{"compound": "reaction of BBr₃ with HI to form BBr₂I and HBr in the gas phase", "method": "PW6B95-D3(BJ)//ωB97X-D3(BJ)", "remark": "the same calculation in ωB97M-V missed its lab check on activation energies", "ΔH‡ (298 K, singlet path, vs. separated reactants) [kJ/mol]": 84.3}
{"compound": "gas-phase reaction Bi(OtBu)3 + HF → BiF(OtBu)2 + tBuOH", "method": "r2SCAN-D4//PBE0-D3(BJ)", "remark": "not checked against measurements; the saddle lies below the separated products; the reactants first form a complex; the barrier from the reactants' complex may be much higher", "enthalpy of activation at 298 K (one step, relative to separated reactants) [kJ/mol]": -53.2}
{"compound": "vapor-phase ligand metathesis of MoO₂Br₂ with SiH₂Cl₂ giving MoO₂BrCl and SiH₂BrCl", "method": "ωB97M-V//ωB97X-D3(BJ)", "remark": "not checked against measurements", "ΔH‡ (298 K, singlet path, vs. separated reactants) [kJ/mol]": 102.9}
{"compound": "the gas-phase reaction Hf(MeCp)2Me(OMe) + HF → Hf(MeCp)2F(OMe) + CH4", "method": "r2SCAN-D4//PBE0-D3(BJ)", "remark": "not checked against measurements; the barrier from the reactants' complex may be much higher", "enthalpy of activation at 298 K (one step, relative to separated reactants) [kJ/mol]": -7.6}
{"compound": "gas-phase reaction Zr(OMe)3(OtBu) → Zr(OH)(OMe)3 + Me2C=CH2", "method": "ωB97M-V//PBE0-D3(BJ)", "remark": "not checked against measurements", "ΔH‡ (298 K), one step [kJ/mol]": 254.3, "single-step barrier height in Gibbs free energy at 298 K and 1 bar [kJ/mol]": 253, "single-step barrier height in Gibbs free energy at 500 K and 1 bar [kJ/mol]": 252, "single-step barrier height in Gibbs free energy at 700 K and 1 bar [kJ/mol]": 251}
{"compound": "gas-phase reaction GeCl3(NHEt) → GeHCl3 + HN=CHMe", "method": "CCSD(T)//PBE0-D3(BJ)", "remark": "not checked against measurements", "ΔH‡ (298 K), one step [kJ/mol]": 292.1}
{"compound": "gas-phase reaction As(OMe)3 → AsH(OMe)2 + HCHO", "method": "r2SCAN-D4//PBE0-D3(BJ)", "remark": "not checked against measurements", "ΔH‡ (298 K), one step [kJ/mol]": 196.5}
{"compound": "gas-phase reaction HfCp2Cl2 + cyclo[NHSiH2NHSiH2] → Hf(cyclo[NSiH2NHSiH2])CpCl2 + CpH", "system": "second reactant: a molecular model of a silazane ring of two Si; surface modeled: silicon nitride", "method": "ωB97M-V//ωB97X-D3(BJ)", "remark": "not checked against measurements; a structure keeps a stray imaginary mode", "ΔH‡ (298 K, singlet path, vs. separated reactants) [kJ/mol]": 117.7}
{"compound": "the gas-phase reaction MoCpH(CO)3 + NH3 → MoH(NH2)(CO)3 + CpH", "method": "ωB97M-V//PBE0-D3(BJ)", "remark": "not checked against measurements; the saddle lies below the separated products; the barrier from the reactants' complex may be much higher", "enthalpy of activation at 298 K (one step, relative to separated reactants) [kJ/mol]": 215.7, "one-step Gibbs free energy barrier at 298 K and 1 bar relative to the separated reactants [kJ/mol]": 262, "one-step Gibbs free energy barrier at 500 K and 1 bar relative to the separated reactants [kJ/mol]": 295, "one-step Gibbs free energy barrier at 700 K and 1 bar relative to the separated reactants [kJ/mol]": 327}
{"compound": "reaction Zn(C₂H₅)₂(g) + SiHCl₃(g) → Zn(SiCl₃)(C₂H₅)(g) + C₂H₆(g)", "method": "r2SCAN-D4//ωB97X-D3(BJ)", "remark": "not checked against measurements", "ΔH‡ (298 K, singlet path, vs. separated reactants) [kJ/mol]": 118.6}
{"compound": "gas-phase reaction ScH3 + NH3 → ScH2(NH2) + H2", "method": "ωB97M(2)//PBE0-D3(BJ)", "remark": "not checked against measurements; the reactants first form a complex; the barrier from the reactants' complex may be much higher", "enthalpy of activation at 298 K (one step, relative to separated reactants) [kJ/mol]": -76.3}
{"compound": "Cu(dmap)2 + H → Cu(CH₃N(CH₃)CHCH(CH₃)O)(dmap) + H₂ abstraction channel in the gas phase", "system": "dmap: 1-dimethylamino-2-propoxide", "method": "r2SCAN-D4//ωB97X-D3(BJ)", "remark": "the same calculation in ωB97M-V missed its lab check on activation energies", "ΔH‡ (298 K, singlet path, vs. separated reactants) [kJ/mol]": -26.0}
{"compound": "gas-phase reaction Y(OtBu)3 + NH3 → Y(NH2)(OtBu)2 + tBuOH", "method": "ωB97M-V//PBE0-D3(BJ)", "remark": "not checked against measurements; the saddle lies below the separated products; the reactants first form a complex; the barrier from the reactants' complex may be much higher", "enthalpy of activation at 298 K (one step, relative to separated reactants) [kJ/mol]": -31.9, "one-step Gibbs free energy barrier at 298 K and 1 bar relative to the separated reactants [kJ/mol]": 21, "one-step Gibbs free energy barrier at 500 K and 1 bar relative to the separated reactants [kJ/mol]": 57, "one-step Gibbs free energy barrier at 700 K and 1 bar relative to the separated reactants [kJ/mol]": 93}
{"compound": "gas-phase reaction Al(acac)Cl2 → Al(CH3)Cl2 + CH3C(O)CHCO", "system": "acac: acetylacetonate", "method": "optB88-vdW//PBE0-D3(BJ)", "remark": "the same calculation in ωB97M-V missed its lab check on main-group barriers; the saddle lies below the separated products; a bond opens before this saddle, over an unknown barrier", "enthalpy of activation at 298 K for a single step [kJ/mol]": 258.5}
{"compound": "the gas-phase protolysis SiHCl3 + (CH3)2NNH2 → SiCl3NHN(CH3)2 + H2", "method": "r2SCAN-D4//ωB97X-D3(BJ)", "remark": "the same calculation in ωB97M-V missed its lab check on activation energies", "ΔH‡ (298 K, singlet path, vs. separated reactants) [kJ/mol]": 130.5}
{"compound": "gas-phase reaction PH2(NEt2) → PH + HNEt2", "method": "ωB97M-V//PBE0-D3(BJ)", "remark": "not checked against measurements; the products need a change of spin", "ΔH‡ (298 K), one step [kJ/mol]": 213.1, "single-step barrier height in Gibbs free energy at 298 K and 1 bar [kJ/mol]": 214, "single-step barrier height in Gibbs free energy at 500 K and 1 bar [kJ/mol]": 214, "single-step barrier height in Gibbs free energy at 700 K and 1 bar [kJ/mol]": 214}